At the r2SCAN+SOC level, a tin-for-aluminum substitution in AlLa2Pt in R3m (substitution level 1/8) shows a density of states within about 0.4 eV of the Fermi energy of 0.696 states/eV per atom.
According to PBEsol, a hafnium-for-titanium substitution in Sn2TiV5 in P-4m2 (substitution level 1/4) has a density of states within about 0.4 eV of the Fermi energy of 1.329 states/eV per atom.
At the HSE06 level, Zn substituting for Cu (site 2 of 2) in famatinite Cu3SbS4 in I-42m (1 in 12) (remark: doubtful: a missing or small moment may come from starting with too little spin, or none) shows a density of states within about 0.4 eV of the Fermi energy of 0.182 states/eV per atom.
According to PBEsol, a phosphorus-for-nitrogen substitution in Hf2InN in R-3m (substitution level 1/7) has a density of states within about 0.4 eV of the Fermi energy of 0.378 states/eV per atom.
According to r2SCAN+D4+SOC, AgCu3Sb4Sr2 in P-4m2 has a density of states within about 0.4 eV of the Fermi energy of 0.289 states/eV per atom.
According to PBEsol, Y3Se2 in P-3m1 has a density of states within about 0.4 eV of the Fermi energy of 0.720 states/eV per atom.
According to r2SCAN, a boron-for-nitrogen substitution (site 7 of 7) in HfN7Ti4Zr2 in R3m (4.76% B-doped) has a density of states within about 0.4 eV of the Fermi energy of 0.361 states/eV per atom.
According to BEEF-vdW, Co4ScZn in F-43m has a density of states within about 0.4 eV of the Fermi energy of 1.107 states/eV per atom, a spin polarization near the Fermi level of -62.49 % and a highest spin magnetic moment among all atomic sites of 1.341 μB.